First-principles data

When grain boundary diffusion of Ag along the Σ5 (310)[001] symmetric tilt grain boundary in fcc Cu is calculated with r²SCAN (remark: this method missed its lab check; may depend on the cell's width), the migration barrier of the Ag interstitial or interstitialcy (along [001]) is 1.30 eV and the migration barrier of the Ag interstitial or interstitialcy (along [1-30]) is 1.37 eV.